Simulation summary

Compound	System	Method	Remark	Effective coordination number of molybdenum	Mean bond length of molybdenum atoms [Å]	Effective coordination number of oxygen	Mean bond length of oxygen atoms [Å]
Hf0.5Zr0.5O2 in the tetragonal P42/nmc phase with 12.5% yttrium and 6.25% molybdenum substitution on the cation sublattice	stress-free, one quasi-random Hf13Zr13Y4Mo2O64 cell	r2SCAN+rVV10	the tetragonal cell is distorted, and is tetragonal only on average	4.3	1.822	3.2	2.122